Computed values

| Crystal | Space group | Case | Method | Remark | Result | observed |
|---|---|---|---|---|---|---|
| orthorhombic ordered Si0.5Ge0.5 | #51 | - | GGA-PBEsol | - | atomic volume 21.3 Å³/atom | - |
| Mg4Zn2S3Se3 | P3m1 | - | r²SCAN | - | computed VBM–CBM gap 2.65 eV | - |
| Ca2Ag3Sn | R-3m | - | MS2 | - | computed VBM–CBM gap 0.00 eV | - |
| tetragonal BaScAu2 | #123 | - | PET-OMat-S (machine-learned potential) | - | formation energy -0.68 eV/atom | - |
| tetragonal ScNb2Si | #123 | at the lattice parameters of ScNb2Al | HSE | doubtful | average electron speed at the Fermi level 3.647 10⁵ m/s | - |
| cubic ScZrZn2 | #225 | - | HSE | - | lowest Γ-point phonon frequency excluding acoustic modes (imaginary reported as negative) 142.6 cm⁻¹ | - |
| Cu2Si | Fm-3m | on the lattice of Cu2Ge | SCAN | - | density of states N(E) averaged over approximately EF ± 0.2 eV 0.372 states/eV per atom; average electron speed at the Fermi level 10.75 10⁵ m/s | - |
| GeSi5C2 | Pmm2 | - | HSE | - | atomic volume 14.8 Å³/atom | - |
| Mg3Cu2Ag3 | P-62m | - | GGA-PBEsol | without LO-TO splitting | ω_max(Γ) 279 cm⁻¹ | - |
| rhombohedral Ca2BiCl | #166 | - | HSE | - | computed direct band gap 1.045 eV | - |
| tetragonal ScAl5N6 | #115 | -0.8% equibiaxial strain in (110) | evGW@r2SCAN | doubtful: the result may have an error that comes from the set-up or the analysis | computed direct band gap 4.614 eV | - |
| zinc-blende GaSb | F-43m | +6.75% shear strain between [110] and [001] | GGA-PBEsol | - | E_strain 15.35 meV/atom; tangential stress 2.521 GPa | - |
| PbH2CdO2Cl2 | P3m1 | - | WC | - | hole effective mass (harmonic mean over directions) 1.465 m_e; modulus of rigidity (Hill average) 13.70 GPa; Young's modulus E in the Hill approximation 37.82 GPa; C11 73.66 GPa; C12 46.36 GPa | - |
| monoclinic Ti2HgI2Br2 | #12 | - | r²SCAN | - | lattice parameter a 19.14 Å; b-axis lattice constant 3.598 Å; unit cell dimension c 6.352 Å; density ρ 5.423 g/cm³; average nearest-neighbor distance 2.826 Å; ∠(a, c) of the conventional cell 96.45 degrees | - |
| rhombohedral YAuS2 | #166 | - | GW (G₀W₀@PBEsol) | - | computed VBM–CBM gap 2.79 eV | - |
| orthorhombic AlTi | #67 | - | GGA-PBEsol | doubtful: it relaxed to a cell whose proportions differ from the given one's by over 8% | bulk resistivity at room temperature 44.2 micro-ohm cm | AlTi (phase not stated): resistivity = 48.5 μΩ cm (fused sample) |
| rhombohedral Sr2HgO3 | #166 | at the lattice parameters of Ba2HgO3 | r2SCAN0 | - | computed VBM–CBM gap 4.23 eV | - |
| orthorhombic InB4Sb5 | #44 | - | LDA | - | formation energy 0.41 eV/atom | - |
| NaSbSe3 | C2/m | - | HSE | - | computed direct band gap 1.888 eV | - |
| LaBiRuAlO6 | R3 | at 6 GPa | r²SCAN | - | lowest Γ-point phonon frequency excluding acoustic modes (imaginary reported as negative) -873.4 cm⁻¹ | - |
| Ba2ScBiO6 | R-3 | -1% biaxial strain in the (0001) plane | HSE | doubtful | atomic volume 14.4 Å³/atom | - |
| trigonal In5AlAs3Bi3 | #156 | - | PET-OMat-S+D3(BJ) (machine-learned potential) | - | atomic volume 32.3 Å³/atom | - |
| ScAuAg | I4mm | -1% uniaxial strain along [110] | r²SCAN | - | atomic volume 18.3 Å³/atom | - |
| InAl2P2As | I-4m2 | -3.6% uniaxial strain along [110], other dimensions held | GFN1-xTB (tight binding) | - | E_strain 9.581 meV/atom; axial stress under uniaxial loading (tensile positive) -3.801 GPa | - |